orthorhombic YZr5N8 (Pmn21, no. 31), neutral N-site vacancy (VN) | r2SCAN | change in net magnetic moment per vacancy: 0.99 μB
hexagonal CaInN (P63mc, no. 186), neutral N-site vacancy (VN) | r2SCAN | change in net magnetic moment per vacancy: 0.00 μB
triclinic (AsH3)(H2S)7(As4S4)4 (P1, no. 1), neutral As-site vacancy (VAs) | r²SCAN+rVV10 | change in net magnetic moment per vacancy: 1 μB
MnPaU3N8 (I4mm), neutral N vacancy | r2SCAN | change in net magnetic moment per vacancy: 2.97 μB
monoclinic magnesium diarsenate (P21/c, no. 14), neutral O-site vacancy (VO) | LDA | change in net magnetic moment per vacancy: 0.00 μB
hexagonal Ca2ThF6 (P63/mmc, no. 194), neutral Th-site vacancy (VTh) | r²SCAN+rVV10 (remark: unsure) | change in net magnetic moment per vacancy: 0.00 μB
monoclinic LiCa3GaAs2S2 (P2/m, no. 10), neutral S-site vacancy (VS) | r2SCAN | change in net magnetic moment per vacancy: 0.00 μB
trigonal SrMgBiI (P-3m1, no. 164), neutral I-site vacancy (VI) | r²SCAN+rVV10 | change in net magnetic moment per vacancy: 1 μB
Mo6ZnGa3N2 (R32), neutral N vacancy | r2SCAN | change in net magnetic moment per vacancy: 0.00 μB
monoclinic Rb2Ta2WTeO12 (C2/m, no. 12), neutral O-site vacancy (VO) | HSE06 | change in net magnetic moment per vacancy: 0.00 μB
orthorhombic La2Ni3PdSb4 (Pccm, no. 49), neutral Ni-site vacancy (VNi) | r2SCAN | change in net magnetic moment per vacancy: 0.00 μB
monoclinic MgFe2O3 (C2/c, no. 15), neutral Fe-site vacancy (VFe) | r²SCAN+U | change in net magnetic moment per vacancy: 4 μB
triclinic Hf5Ir2Cu3AlSn4 (P1, no. 1), neutral Cu-site vacancy (VCu) | r2SCAN | change in net magnetic moment per vacancy: 0.00 μB
monoclinic W2NiPt3 (P21/m, no. 11), neutral Ni-site vacancy (VNi) | r2SCAN | change in net magnetic moment per vacancy: 0.00 μB
monoclinic Ba2AuI3 (P21/m, no. 11), neutral I-site vacancy (VI) | r²SCAN+rVV10 | change in net magnetic moment per vacancy: 0.00 μB
orthorhombic Tm2InTe (Cmcm, no. 63), neutral Te-site vacancy (VTe) | r²SCAN+rVV10 (remark: 4f moments left out) | change in net magnetic moment per vacancy: 0.00 μB
TiRh2Cu (P42/mmc), neutral Ti vacancy | r2SCAN | change in net magnetic moment per vacancy: 0.00 μB
monoclinic NiPd3Si4 (C2/m, no. 12), neutral Ni-site vacancy (VNi) | r2SCAN | change in net magnetic moment per vacancy: 0.00 μB
tetragonal Sr4As2S (I-42d, no. 122), neutral S-site vacancy (VS) | r²SCAN+rVV10 | change in net magnetic moment per vacancy: 0.00 μB
Sc3Ag2Zn2 (I4/mmm), neutral Zn vacancy | r2SCAN | change in net magnetic moment per vacancy: 0.00 μB
trigonal HfTi2O6 (P-31m, no. 162), neutral O-site vacancy (VO) | r2SCAN | change in net magnetic moment per vacancy: 2 μB
monoclinic bismuth trisulfide (P21/c, no. 14), neutral S-site vacancy (VS) | r²SCAN+rVV10 | change in net magnetic moment per vacancy: 0.00 μB
Lu3TiO6 (Ia-3), neutral Ti vacancy | r²SCAN+U | change in net magnetic moment per vacancy: -4 μB
trigonal Ca2YAgAsBr5 (P3m1, no. 156), neutral Br-site vacancy (VBr) | r²SCAN+rVV10 | change in net magnetic moment per vacancy: 0.00 μB
hexagonal ErZnIn (P63mc, no. 186), neutral Zn-site vacancy (VZn) | r2SCAN (remark: 4f moments left out) | change in net magnetic moment per vacancy: 0.00 μB
tetragonal Co4AlN5 (I-4, no. 82), neutral N-site vacancy (VN) | r2SCAN | change in net magnetic moment per vacancy: 0.00 μB
KWO3 (P63/mmc), neutral O vacancy | r2SCAN | change in net magnetic moment per vacancy: 0.00 μB
Be5TiN4 (Pnnm), neutral N vacancy | r2SCAN | change in net magnetic moment per vacancy: 1 μB
FeCoAl2 (I4/mmm), neutral Fe vacancy | r2SCAN | change in net magnetic moment per vacancy: 2.22 μB
rhombohedral GaSnO2 (R-3m, no. 166), neutral Ga-site vacancy (VGa) | r2SCAN | change in net magnetic moment per vacancy: 0.00 μB
hexagonal TaWN2 (P-6m2, no. 187), neutral N-site vacancy (VN) | r2SCAN | change in net magnetic moment per vacancy: 0.00 μB
triclinic Cu3Nb2O8 (P-1, no. 2), neutral O-site vacancy (VO) | r2SCAN | change in net magnetic moment per vacancy: 2 μB